First-principles data

HSE06 ΔSCF on r²SCAN+rVV10 geometries run on hydroxyl-covered monoclinic HfO2(-111) with OH densities of 2.3 nm⁻² (terminal) and 2.3 nm⁻² (bridging), surface Hf atom (bonded to 6 O, and to O of the adsorbate; 2.0 Å below the adsorbate-free surface's top heavy atom) beside reacted SiMe3(OMe) (split into C3H9Si (on O) and CH3O (on Hf)), surface coverage 0.76 nm⁻² (remark: its lab check passed, but had no case like this; other products may be lower; less sure for a transition metal in a compound) finished: core-level Hf 4f7/2 binding-energy shift (relative to the substrate's own line) = -0.15 eV